DFT results

According to r²SCAN, Al8Cu4Np (I4/mmm) has a neptunium 6d density of states at the Fermi energy per eV per neptunium atom of 0.43, a neptunium 5f density of states at the Fermi energy per eV per neptunium atom of 0.43, a copper 3d density of states at the Fermi energy per eV per copper atom of 0.059 and an aluminum 3p density of states at the Fermi energy per eV per aluminum atom of 0.14.
According to r2SCAN+rVV10, AuSn3Se4 (I4/mmm) has a ⟨q_Bader⟩(Au) of 0.09 e, a ⟨q_Bader⟩(Sn) of 0.96 e and a ⟨q_Bader⟩(Se) of -0.74 e.
According to r²SCAN, SrLaPd4Ge4 (P4/mmm) has a mean atomic volume of 20 Å3/atom.
According to r2SCAN+rVV10, BaAu4As2 (C2/m) has a barium 5d density of states at the Fermi energy per eV per barium atom of 0.15, a gold 5d density of states at the Fermi energy per eV per gold atom of 0.089, an arsenic 4s density of states at the Fermi energy per eV per arsenic atom of 0.018 and an arsenic 4p density of states at the Fermi energy per eV per arsenic atom of 0.45.
According to r²SCAN, Y4RhSe3 (Cmmm) has a shear modulus of 37.6 GPa, an E-modulus of 96.0 GPa, a transverse contraction ratio of 0.28, a mass density of 5.94 g/cc, a bulk modulus of elasticity of 71.5 GPa and a universal anisotropy index A^U of 0.54.
At the r2SCAN+rVV10 level, YbPrSe3 (Cmcm) shows a stiffness matrix element C11 of 128 GPa, a stiffness matrix element C12 of 39.7 GPa, a stiffness matrix element C13 of 39.3 GPa, a stiffness matrix element C22 of 81.4 GPa, a stiffness matrix element C23 of 59.6 GPa and a stiffness matrix element C33 of 108 GPa.
At the r2SCAN with spin–orbit coupling level, PbZnCl4 (I41/amd) shows a spin-splitting energy ΔE (VB) of 0.00 meV, a linear-in-k valence-band spin-splitting parameter of 0.00 eV Å, a spin-orbit-induced spin splitting in the conduction band of 0.00 meV and a k-linear conduction-band spin-splitting coefficient of 0.00 eV Å.
At the r2SCAN shifted to the HSE06 gap with spin–orbit coupling level, PbBaCl4 (P4/mmm) shows a refractive index perpendicular to the c axis at 589 nm of 1.97 and a n (E ∥ c, λ = 589 nm) of 1.96.
At the HSE level, Co2PtNb4Se12 (C2/m) shows a theoretical energy gap including spin-orbit interaction of 0.00 eV.
At the r2SCAN+rVV10 level, ScLaTe2 (R3m) shows a density of states at the Fermi level of 0.44 per eV per atom.
According to r²SCAN, Ag2YLa2 (P4/mbm) has a formation energy from the elements of -0.2 eV atom⁻¹.
At the r2SCAN+rVV10 level, PdK2CsO2 (Pnnm) shows an effective mass of holes in the a direction of 7.1 m0, a mh* (∥ c) of 12 m0 and a mh* (∥ b) of 28 m0.
According to r2SCAN+rVV10, HgV4Te8 (F-43m) has a formation energy from the elements of -0.5 eV atom⁻¹.
According to r²SCAN, Mo2Nb4Ge3C3 (C2/c) has a principal EFG component Vzz at the Mo site of -2.39 ×10²¹ V/m², an EFG asymmetry parameter η at the Mo site of 0.06, a Mo quadrupolar coupling magnitude of 1.27 MHz and a highest NQR transition frequency for Mo of 0.382 MHz.
According to r²SCAN, YNiCuSn (F-43m) has a R at λ = 450 nm of 44 %, a R at λ = 550 nm of 48 %, a R at λ = 633 nm of 60 % and a R at λ = 650 nm of 60 %.
At the r²SCAN level, Ca4CdF10 (R-3m) shows an energy separation between the two highest valence bands of 0.07 eV.